Calculated properties

The (30-1) surface of Y4ZrRu2N [C2/c] was studied in DFT (r2SCAN), where its WF equals 3.0 eV.

Within DFT (r2SCAN), the (11-20) surface of CuNi<sub>2</sub>Sn<sub>3</sub>Zr<sub>3</sub> [P3m1] (spin-restricted) is found to have a WF of 4.3 eV.

Within DFT (r2SCAN), the (116) surface of Y2MgAu6 [I4/mmm] is found to have a WF of 3.5 eV.

The (20-21) surface of B<sub>8</sub>MoNb<sub>3</sub> [P6/mmm] was studied in DFT (r2SCAN), where its WF equals 4.5 eV.

Within DFT (r2SCAN), the (211) surface of A15 SiW<sub>3</sub> is found to have a WF of 4.4 eV.

Within DFT (r2SCAN), the (311) surface of Li2Ti5N7 [C2/m] is found to have a WF of 3.5 eV.

Within DFT (r2SCAN), the (10-10) surface of GaO<sub>2</sub>Pd [P6<sub>3</sub>/mmc] is found to have a WF of 5.2 eV.

Within DFT (r2SCAN), the (110) surface of Fe<sub>2</sub>Ni [I4/mmm] is found to have a WF of 4.7 eV.